DFT results

BaTa2S6 in C2/m, +2% biaxial strain in the (100) plane by rSCAN -> theoretical energy band gap 1.4 eV
Mg2Hg3ZnS6 in P3m1, at 0.5 GPa by GGA-PBEsol -> electron effective mass 0.09 m₀